Calculated properties

Q: What does r2SCAN+U give for RbTl3Cu4O4 (Cm)?
A: The shear elastic modulus is 11 GPa and the E is 29 GPa.

Q: What does DFT-LDA give for AuPo2Te3 (Cmcm)?
A: The shear elastic modulus is 15 GPa and the E is 41 GPa.

Task: estimate the r²SCAN result for Re2GaGe2Si (P4mm).
Answer: shear elastic modulus 133 GPa and E 328 GPa

Task: estimate the r²SCAN result for Tl2MnTeO6 (P-31c).
Answer: shear elastic modulus 20 GPa and E 48 GPa